Q: What does transition-state theory on HSE06-D3(BJ)//r2SCAN+rVV10 give for the reaction PH2(tBu) → C4H10P* + H* (by P-H scission, with the H going to the surface's N, opening one of the surface's Si-N bonds; PH2(tBu) = (tert-butyl)phosphine) on amorphous Si3N4, surface groups: 4.3 NH2/nm² + 4.3 NH/nm² (1.16 nm² slab cell, gas phase at 10 Pa) (remark: r2SCAN+rVV10 missed its lab check on sticking probabilities; its edge-sharing tetrahedra may be unusually reactive; one patch of a glass that a learned potential made; the slab has a lower form)?
A: The Arrhenius activation energy for reaction from the adsorbed state (250 °C) is 1.77 eV, the log10 of the surface reaction rate constant relative to the adsorbed state, k in s⁻¹, T = 250 °C is -5.6, the lg(k_rev/s⁻¹), T = 250 °C is 4.4 and the log₁₀ of the forward reaction rate per surface site (s⁻¹) at 250 °C, back reaction ignored is -12.3.

Task: estimate the transition-state theory on r2SCAN+rVV10 result for the reaction Si3H8(g) + H* → Si2H5* + SiH4(g) (exchange with a surface group; the molecule's Si atom gives one of its own H atoms to the leaving group, and takes the surface's) at a surface Si atom on (110) face of silicon capped with hydrogen atoms (1.25 nm² surface cell) (remark: not checked against measurements).
Answer: common logarithm of the barrier-crossing frequency per free site, in s⁻¹, from the gas at 1 Torr and 400 °C -10.1, common logarithm of the barrier-crossing frequency per free site, in s⁻¹, from the gas at 1 Torr and 600 °C -7.4, common logarithm of the barrier-crossing frequency per free site, in s⁻¹, from the gas at 1 Torr and 800 °C -5.7, common logarithm of the barrier-crossing frequency per free site, in s⁻¹, from the gas at 1 Torr and 1000 °C -4.4, log10 k_ads→TS (k in s⁻¹) at 400 °C -0.8 and log10 k_ads→TS (k in s⁻¹) at 600 °C 2.2